Calculations on Mo segregated to the coincidence interface between Ru(0001) and TiN(001) (optimal segregation site, A = 1.01 nm² per solute, coincidence lattice of 16:11 surface meshes, azimuthal rotation 4.3°, TiN strained by 3.1% and -0.2%) with r²SCAN (remark: an idealized interface, with no sites tried inside the TiN) yield a shortest Mo-Ru distance from the solute of 2.65 Å, a Bader charge of the Mo solute of 0.86 e, a Hirshfeld magnetic moment of the Mo solute of 0.00 μB and a Voronoi volume of the Mo solute of 14.0 Å³.